Calculated properties

B2 YbRu
functional: r²SCAN
heat of formation: -0.04 eV per atom

LaNi2Zn5 (Immm)
functional: r²SCAN
energy width ΔE of the hyperbolic window: 0.00 eV
interband ε$_2$ averaged over 800–2500 nm: 53

KMnThSe$_4$ (P2$_1$/m)
functional: r2SCAN+rVV10
average net Bader charge per K atom: 0.82 e
average net Bader charge per Mn atom: 1.02 e
average net Bader charge per Th atom: 2.22 e
average net Bader charge per Se atom: -1.01 e

MgV$_2$O$_2$F$_6$ (P1)
functional: r2SCAN+U
elastic constant C$_{45}$: -0.5 GPa
elastic constant C$_{46}$: 0.9 GPa
elastic constant C$_{56}$: -2.5 GPa